Computed values

## Cd2ZnO2Cl2 (C2/m)
r2SCAN meta-GGA results
volume: 17.5 Å³/atom

## La4Zn2Al (R-3m)
DFT (PBEsol) results
volume: 27.4 Å³/atom

## Pb2Zr3O8 (C2/m), +0.5% biaxial strain in the (010) plane
r2SCAN meta-GGA results
energy relative to the unstrained cell: 0.196 meV/atom
mean in-plane stress, positive in tension: 0.619 GPa

## C4F6 (R-3m), +3% (0001) biaxial strain
rVV10 results
computed smallest direct gap: 5.873 eV

## Na3Mn2SbO6 (C2/m)
r2SCAN meta-GGA results
largest spin moment on one atom: 4.501 μB

## NaAlW2O8 (P-3m1)
r2SCAN meta-GGA results
onset of strong absorption (10 per μm): 5.193 eV
reflectance at 589 nm: 10.54 %
refractive index at 589 nm: 1.961
extinction coefficient at 589 nm: 0.000
refractive index at 193 nm: 1.793
experiment: NaAlW2O8 (orthorhombic): refractive index = 1.658 (at 589 nm, least principal value)

## ordered W0.75Mo0.25O3 (I4mm), at 6 GPa
MS2 results
remark: doubtful
hole mass (harmonic mean over directions): 1.584 m_e

## C7H6ClNO2 (P-1)
DD-r2SCANH results
computed smallest direct gap: 6.466 eV